Calculated properties

When orthorhombic Bi2O2S in Pnnm, #58 is calculated with DFT-r2SCAN, the atomic volume is 18.1 Å³/atom.
When wurtz-kesterite SnZnLi2S4 is calculated with DFT-r2SCAN, the optical dielectric constant calculated with r2SCAN is 4.64.
We ran DFT-HSE06 on M'-YTaO4 in P2/c (element: Cu) and found that its mean copper binding energy at interstitial sites is -2.08 eV, its volumetric strain ΔV/V0 due to filling with Cu is 40.3 % and its computed band gap after filling with copper is 2.40 eV.
We ran DFT-r2SCAN on cubic Rh3HfB(210) in Pm-3m, #221 and found that its vacuum work function is 4.10 eV.